Computed values

r2SCAN+rVV10 with HSE06 band edges + a hydrogenic model with r2SCAN's band mass predicts that Ge on Te's site in trigonal Te (P3121) (in the growth that favours it most, with chemical potentials relative to the elements of -0.13 eV for Ge and 0 eV for Te) (remark: an unsure finite-size correction; not checked against measurements) has a formation energy (charge -1, Fermi level at VBM) of 1.37 eV.

r2SCAN with HSE06 band edges gives lithium at an interstitial site (Li_i) in t-hafnium(IV) oxide (growth conditions chosen to minimise the dopant's formation energy, Li chemical potential -0.6 eV referenced to the element) (remark: a lower state may be missing; not checked against measurements) a formation energy (charge +1, Fermi level at VBM) of -3.10 eV and a formation energy with the Fermi level at midgap of 0.09 eV.

r2SCAN with HSE06 band edges + a polaron self-interaction correction predicts that lithium at an interstitial site (Li_i) in zirconium(IV) oxide (P42/nmc) (growth conditions chosen to minimise the dopant's formation energy, Li chemical potential -0.64 eV referenced to the element) (remark: a lower state may be missing; not checked against measurements) has a formation energy (charge 0, Fermi level at VBM) of 2.31 eV.

r2SCAN with HSE06 band edges + a hydrogenic model with r2SCAN's band mass predicts that antimony on the indium site (Sb_In) in indium mononitride (growth conditions Δμ_Sb = -0.5 eV and Δμ_In = 0 eV, measured from the elemental solids or gases) (remark: an unsure finite-size correction; not checked against measurements) has a formation energy (charge +1, Fermi level at VBM) of -0.47 eV and a formation energy (charge 0, Fermi level at VBM) of 0.21 eV.

r2SCAN with HSE06 band edges gives interstitial Ni in wurtzite ZnO (P63mc) (in the growth that favours it most, with chemical potentials relative to the elements of 0 eV for Ni) (remark: a lower state may be missing; not checked against measurements) a formation energy (charge +2, Fermi level at VBM) of -1.20 eV, a formation energy (charge +1, Fermi level at VBM) of 0.88 eV, a formation energy (charge 0, Fermi level at VBM) of 3.20 eV and a formation energy with the Fermi level at midgap of 1.34 eV.

r2SCAN with HSE06 band edges gives antimony on the yttrium site (Sb_Y) in YAG (yttrium aluminium garnet) (at the chemical-potential limit giving the lowest formation energy, Δμ(Sb) = -0.47 eV, Δμ(Y) = -6.94 eV (elemental references)) (remark: not checked against measurements) a formation energy (charge +2, Fermi level at VBM) of -3.43 eV, a formation energy (charge +1, Fermi level at VBM) of -1.07 eV, a formation energy (charge 0, Fermi level at VBM) of 1.35 eV and a formation energy with the Fermi level at midgap of 1.35 eV.

r2SCAN with HSE06 band edges gives cobalt at an interstitial site (Co_i) in aluminium nitride (growth conditions chosen to minimise the dopant's formation energy, Co chemical potential 0 eV referenced to the element) (remark: a lower state may be missing; an unsure finite-size correction; not checked against measurements) a formation energy (charge +3, Fermi level at VBM) of 0.12 eV and a formation energy (charge +2, Fermi level at VBM) of 0.84 eV.

r2SCAN with HSE06 band edges + a polaron self-interaction correction predicts that niobium on the indium site (Nb_In) in IGZO (R3m) (at the chemical-potential limit giving the lowest formation energy, Δμ(Nb) = -2.75 eV, Δμ(In) = -0.02 eV (elemental references)) (remark: not checked against measurements) has a formation energy (charge +1, Fermi level at VBM) of -1.92 eV.

r2SCAN with HSE06 band edges + a hydrogenic model with r2SCAN's band mass gives germanium on the indium site (Ge_In) in bixbyite diindium trioxide (Ia-3) (Wyckoff site 8a, coordination number 6 with O ligands, mean distance 2.18 Å, optimal growth conditions for this dopant, elemental-referenced chemical potentials 0 eV (Ge) and -0.51 eV (In)) (remark: not checked against measurements) a formation energy (charge 0, Fermi level at VBM) of 0.06 eV.

r2SCAN with HSE06 band edges gives boron on the oxygen site (B_O) in magnesium monoxide (at the chemical-potential limit giving the lowest formation energy, Δμ(B) = -0.27 eV, Δμ(O) = -5.95 eV (elemental references)) (remark: an unsure finite-size correction; not checked against measurements) a formation energy (charge +5, Fermi level at VBM) of -7.43 eV, a formation energy (charge +4, Fermi level at VBM) of -6.29 eV, a formation energy (charge +3, Fermi level at VBM) of -4.66 eV, a formation energy (charge -3, Fermi level at VBM) of 23.38 eV and a formation energy with the Fermi level at midgap of 5.15 eV.

r2SCAN with HSE06 band edges predicts that Mn substituting for Y in cubic Y2O3 (Wyckoff 8a site with 6 O neighbours, mean distance 2.28 Å, under the most favourable growth conditions, Δμ_Mn = -0.56 eV and Δμ_Y = -4.59 eV relative to the elemental phases) (remark: the defect may not keep this charge in a larger cell; not checked against measurements) has a formation energy (charge +2, Fermi level at VBM) of -0.88 eV.

r2SCAN with HSE06 band edges gives aluminum at an interstitial site (Al_i) in hafnon (hafnium(IV) silicate) (growth conditions chosen to minimise the dopant's formation energy, Al chemical potential -1.29 eV referenced to the element) (remark: a lower state may be missing; the guest may have taken a host atom's site; not checked against measurements) a formation energy (charge -1, Fermi level at VBM) of 12.38 eV and a formation energy (charge -3, Fermi level at VBM) of 25.49 eV.

r2SCAN+rVV10 with HSE06 band edges gives iron on the tungsten site (Fe_W) in 2H-tungsten(IV) selenide (at the chemical-potential limit giving the lowest formation energy, Δμ(Fe) = -0.64 eV, Δμ(W) = -1.46 eV (elemental references)) (remark: not checked against measurements) a formation energy (charge +2, Fermi level at VBM) of 1.74 eV, a formation energy (charge +1, Fermi level at VBM) of 1.54 eV, a formation energy (charge 0, Fermi level at VBM) of 1.87 eV, a formation energy (charge -1, Fermi level at VBM) of 2.64 eV, a formation energy (charge -2, Fermi level at VBM) of 3.92 eV and a formation energy (charge -3, Fermi level at VBM) of 5.41 eV.

HSE06 gives tantalum at an interstitial site (Ta_i) in α-gallium sesquioxide (chemical potentials referenced to the elemental phases) (remark: a lower state may be missing; a hybrid suits this metal reservoir poorly; not checked against measurements) a formation energy (charge +3, Fermi level at VBM) of -6.85 eV.

r2SCAN with HSE06 band edges gives titanium on the gallium site (Ti_Ga) in gallium mononitride (at the chemical-potential limit giving the lowest formation energy, Δμ(Ti) = -2.6 eV, Δμ(Ga) = 0 eV (elemental references)) (remark: not checked against measurements) a formation energy (charge +1, Fermi level at VBM) of -1.19 eV and a formation energy with the Fermi level at midgap of 0.42 eV.

r2SCAN with HSE06 band edges gives sodium on the titanium site (Na_Ti) in rutile (titanium(IV) oxide) (at the chemical-potential limit giving the lowest formation energy, Δμ(Na) = -2.69 eV, Δμ(Ti) = -7.76 eV (elemental references)) (remark: not checked against measurements) a formation energy (charge +1, Fermi level at VBM) of 4.67 eV, a formation energy (charge 0, Fermi level at VBM) of 5.33 eV, a formation energy (charge -1, Fermi level at VBM) of 6.36 eV, a formation energy (charge -3, Fermi level at VBM) of 6.87 eV and a formation energy with the Fermi level at midgap of 1.80 eV.